At the r²SCAN+D3(BJ) level, C7H5As [Pc, No. 7] shows an energy of formation of 0.26 eV/atom.
At the RPA@r²SCAN level, MoCr2WHf2 [C2/m, No. 12] shows an energy of formation of -0.10 eV/atom.
At the GGA-PBEsol level, Sn3PbTeSe3 [Amm2, No. 38] shows an energy of formation of -0.41 eV/atom.
According to GGA-PBEsol, FeLa3O6 [Cmc21, No. 36] (spins ferromagnetic) has an energy of formation of -3.01 eV/atom.
According to WC, SnSrF6 [R-3, No. 148] (remark: doubtful: it includes the strain energy of another functional's geometry) has an energy of formation of -3.08 eV/atom.
According to r²SCAN, MnZr5Sb3 [P63/mcm, No. 193] (spins ferromagnetic) has an energy of formation of -0.66 eV/atom.
According to SevenNet-0 (machine-learned potential), In3YLa2S6 [C2/m, No. 12] has an energy of formation of -1.45 eV/atom.
According to MS-PBEl, V2HfC2 [R-3m, No. 166] (remark: doubtful: it includes the strain energy of another functional's geometry) has an energy of formation of -0.60 eV/atom.
At the AM05 level, Cu2Ni5Cr [I4/mmm, No. 139] (remark: doubtful: it includes the strain energy of another functional's geometry) shows an energy of formation of 0.01 eV/atom.
At the r²SCAN+rVV10 level, In2Au3Pd2Ni2 [P1, No. 1] (P1 order) (remark: doubtful: it includes the strain energy of another functional's geometry) shows an energy of formation of -0.21 eV/atom.
At the r²SCAN level, InSbTe4 [P-1] (remark: doubtful: it includes the strain energy of another functional's geometry) shows an energy of formation of -0.12 eV/atom.
At the r²SCAN level, HfNb3CN2 [Imm2] shows an energy of formation of -1.16 eV/atom.